Simulation summary

According to optB88-vdW//rev-vdW-DF2, CH2 adsorbed on Rh(111) precovered with 1.9 (MeCp) per nm² (1.57 nm² cell) (remark: the same calculation in rev-vdW-DF2 missed its lab check on clean surfaces) has a formation energy with CH4(g) and H2(g) as reference states of 0.83 eV. At the DFT (r2SCAN) level, anatase TiO2 (I41/amd) with Cl/(Cl+O) = 3.12% (1.8×10²¹ cm⁻³) (periodic array of neutral dopants, at the undoped r2SCAN lattice, site symmetry m) (remark: not checked against measurements) shows a change in Fermi level penetration into the conduction band caused by the spin–orbit interaction (undoped host, rigid-band model, matched electron concentration) of 0.000 eV. At the harmonic transition-state theory on r2SCAN+rVV10//rev-vdW-DF2 level, the reaction SiH2I2* → SiH2I* + I* on Si-terminated PtSi(011) (axes b < a < c) precovered with 3.8 CH3 per nm² (slab cell with a surface area of 1.58 nm²) (remark: the same calculation in rev-vdW-DF2 missed its lab check on clean surfaces' barriers) shows a log10 k_fwd (s⁻¹) at 200 °C of 11.7, a log10 k_fwd (s⁻¹) at 300 °C of 11.8, a log10 k_fwd (s⁻¹) at 400 °C of 11.9, a log10 kb (s⁻¹ per site, unit coverages) at 300 °C of -4.1 and a log10 of the reactive sticking coefficient at 300 °C, neglecting site blocking by the layer of -0.3. According to HSE06 (relaxed in HSE06), incorporated water (one molecule, as H2O or two hydroxyls) in amorphous In-Ga-Zn-O with [In]:[Ga]:[Zn] = 1:4:1 (remark: a learned potential made the glass; not checked against measurements, and a related check on crystals missed) has a standard deviation of the dissociation energy into two hydroxyls over sites next to voids of 0.35 eV.